Calculated properties

When the (010) surface of K2Li3Br5 (space group C2/m) (8.4 Å film) is calculated with PBEsol, the surface energy is 0.21 J/m².
We ran HSE06 on the (110) face of ordered Mg0.5Zn0.5Ag (space group Fm-3m, no. 225) (t_film = 4.5 Å) and found that its work function is 3.90 eV.